BN (F-43m), Cr on B's site, charge -2, spin 5/2, about Td symmetry, nucleus: B with 4 N at 1.48 to 1.59 Å, 2.58 Å from the atom with the most spin, mean of 12 alike by DD-PBE0 on HSE06 geometries → ¹¹B Fermi contact term A_iso 2.21 MHz, ¹¹B anisotropic hyperfine constant b (A∥ = a + 2b) 1.12 MHz, e²qQ/h for ¹¹B -0.82 MHz, spin density integrated over the atom's Voronoi cell 0.039 electrons